Calculated properties

Q: What does HSE06 give for a monoclinic CoNa2GeO4(010) slab (Pc) (O-terminated, with NaCo, O and O beneath, from the bulk band edges)?
A: The ionization potential is 5.50 eV.

Q: What does r²SCAN give for a (100)-oriented surface of tetragonal PuOF (plutonium(III) oxyfluoride) (P4/nmm) (PuOF-terminated, with PuOF beneath, from the bulk band edges)?
A: The ionization potential is 2.40 eV.